mBEEF run on Co4 Nb1 Ni1 (space group F-43m), point defect Hf_{Nb}, 1 out of 4 (remark: doubtful: it includes the strain energy of another functional's geometry) finished: substitution energy E_sub = -0.97 eV
r²SCAN+SOC run on K2ScBiTe4 (space group P2/m), Se substituting for Te (next to 2 Bi, 3 K and 1 Sc), 1 in 16 (remark: doubtful: it includes the strain energy of another functional's geometry) finished: substitution energy E_sub = -0.46 eV
r²SCAN+rVV10 run on Cs2MoOBr5 (space group I4mm), F substituting for O, 1 in 4 finished: substitution energy E_sub = -0.53 eV
vdW-DF run on Au6Zn8Sn (space group R-3), Ga substituting for Zn (6-fold site), 1 in 16 (remark: doubtful: it includes the strain energy of another functional's geometry) finished: substitution energy E_sub = 0.07 eV
DFT (r2SCAN) run on Ba3MgY3Se8 (space group R-3m), Br substituting for Se (6-fold site), 1 in 16 (remark: doubtful) finished: substitution energy E_sub = 1.32 eV
N12 run on Pd1 Pt2 Si4 (space group R-3m), point defect Ir_{Pt}, 1 out of 8 (remark: doubtful: it includes the strain energy of another functional's geometry) finished: substitution energy E_sub = -0.22 eV
TM run on HCuOF (space group P21/c), Ag substituting for Cu, 1 in 8 (remark: doubtful: it includes the strain energy of another functional's geometry) finished: substitution energy E_sub = 1.53 eV
r²SCAN+D4 run on orthorhombic barium orthosilicate (space group Pnma), point defect B_{Si}, 1 out of 4 (remark: doubtful: it includes the strain energy of another functional's geometry) finished: substitution energy E_sub = 4.07 eV
hybrid DFT (HSE06) run on Mn5Si3-type Y5Si3, point defect Be_{Si}, 1 out of 18 finished: substitution energy E_sub = 2.56 eV
MACE-MPA-0 (machine-learned potential) run on Ba2 Cu1 O3 (space group Immm), point defect As_{O} (next to 2 Cu), 1 out of 15 finished: substitution energy E_sub = 4.90 eV
hybrid DFT (HSE06) run on dihafnium sulfide (Hf2S) (space group P6_3/mmc), point defect Re_{Hf}, 1 out of 16 finished: substitution energy E_sub = 2.05 eV
hybrid DFT (HSE06) run on MgZnS2 (space group P-4m2), Cu substituting for Mg, 1 in 8 (remark: doubtful: it includes the strain energy of another functional's geometry) finished: substitution energy E_sub = 3.32 eV